Computed values

Ru2PtBa6O12Cl2 (P-3m1), (0001) slab, Cl termination above Ba, from the bulk band edges | DFT-HSE06 | ionization energy 5.4 eV
double perovskite strontium yttrium tantalate, (001) slab, O termination above 2 Sr, from the bulk band edges | DFT-r2SCAN | ionization energy 4.5 eV
Y2Si4CN6 (P21/c), (010) surface, ending in Si over 2 N, from the bulk band edges | DFT-HSE06 | ionization energy 4.7 eV
Ag2HgSnSeS3 (Cm), (110) surface, ending in half a plane of Hg over S, from the bulk band edges | r2SCAN+rVV10 | ionization energy 5.6 eV
SnRh2MgO6 (R3), (0001) slab, Rh termination above 3 O and Mg, from the bulk band edges | DFT-HSE06 | ionization energy 7.0 eV
CuNdSrS3 (Pnma), (001) slab, Sr termination above S, from the bulk band edges | DFT-r2SCAN (remark: 4f levels left out) | ionization energy 3.1 eV
sillimanite (Al2SiO5), (001) slab, AlSiO2 termination above 2 O, from the bulk band edges | DFT-HSE06 | ionization energy 9.7 eV
Rb2TeSe2 (Cmc2_1), (010) slab, Te termination above 2 Se, from the bulk band edges | DFT-HSE06 | ionization energy 4.9 eV
Ni2WC8N8 (I4/mcm), (101) slab, C termination above C (out of CN), N (out of CN) and N, from the bulk band edges | DFT-HSE06 | ionization energy 5.2 eV
Al3DyCl12 (P3_112), (10-10) slab, 2 Cl termination above 2 Al, 4 Cl, 2 Cl, Dy (out of DyCl2) and 4 Cl, from the bulk band edges | r2SCAN+rVV10 (remark: 4f levels left out) | ionization energy 8.9 eV
neodymium orthoferrite (NdFeO3), (100) slab, 2 O termination above Nd, from the bulk band edges | r2SCAN+U (remark: 4f levels left out) | ionization energy 6.1 eV
tetragonal cesium hydrogen fluoride, (100) slab, F termination above CsH, from the bulk band edges | DFT-r2SCAN | ionization energy 7.9 eV
CuLaTeSe (P2_1/c), (11-1) slab, Te termination above Cu, from the bulk band edges | r2SCAN+rVV10 | ionization energy 4.8 eV
silver lanthanum double tungstate (C2/m), (110) slab, O termination above O and LaAgO2, from the bulk band edges | DFT-r2SCAN | ionization energy 6.4 eV
AlCuSeS (Cc), (11-1) slab, Cu termination above S, from the bulk band edges | DFT-HSE06 | ionization energy 6.0 eV
Ni3Nd4O8 (I4/mmm), (101) slab, NiO termination above NiO and O, from the bulk band edges | r2SCAN+U (remark: 4f levels left out) | ionization energy 4.3 eV
Sn2TeSe6 (C2/m), (40-1) slab, Se termination above Sn, from the bulk band edges | r2SCAN+rVV10 | ionization energy 5.6 eV
ZnCu2GeSe2S2 (Fmm2), (111) slab, half a plane of Zn termination above S, from the bulk band edges | DFT-r2SCAN | ionization energy 5.3 eV
rhombohedral lanthanum iron oxide (R-3c), (10-11) slab, half a plane of LaO termination above O, from the bulk band edges | DFT-HSE06 | ionization energy 5.5 eV
Mg2B2O5 (P-1), (10-1) surface, ending in O over Mg, from the bulk band edges | DFT-HSE06 | ionization energy 7.5 eV
ZnBa3ON2 (P4/mmm), (110) slab, ZnBa3ON2 termination above ZnBa3ON2, from the bulk band edges | DFT-r2SCAN | ionization energy 2.7 eV
Mn2CaP2 (I4/mmm), (001) slab, half a plane of Ca termination above P, from the bulk band edges | DFT-HSE06 | ionization energy 2.2 eV
Al2Cs2As2O7 (Imm2), (110) slab, half a plane of CsO2 termination above As, from the bulk band edges | DFT-r2SCAN | ionization energy 5.7 eV
CuIrF6 (P-1), (010) surface, ending in F over 2 F, from the bulk band edges | DFT-r2SCAN | ionization energy 7.6 eV
MgCs3H5 (I4/mcm), (100) slab, Cs termination above 2 H, from the bulk band edges | DFT-HSE06 | ionization energy 3.6 eV
reidite (zirconium(IV) silicate), (101) slab, ZrO termination above O, from the bulk band edges | DFT-HSE06 | ionization energy 7.3 eV
CaIn2As2 (R-3m), (10-14) surface, ending in In over As, from the bulk band edges | r2SCAN+rVV10 | ionization energy 3.5 eV
Cu2B2SeS3 (C2), (20-1) surface, ending in Cu over S, from the bulk band edges | DFT-r2SCAN | ionization energy 4.8 eV
Na2NbO6As (C2/c), (100) slab, half a plane of Na termination above O, from the bulk band edges | DFT-HSE06 | ionization energy 7.0 eV
C28H24CoN4O10 (P-1), (101) slab, HO (out of CH2O) termination above C (out of C2ON), N (out of H2ON), H (out of H3O), C and CH2, from the bulk band edges | r2SCAN+rVV10 | ionization energy 4.6 eV
caesium diuranate (C2/m), (001) slab, Cs termination above O, from the bulk band edges | DFT-r2SCAN | ionization energy 4.1 eV
ZnCdTeSe (R3m), (11-20) slab, ZnCdTeSe termination above ZnCdTeSe, from the bulk band edges | DFT-HSE06 | ionization energy 5.8 eV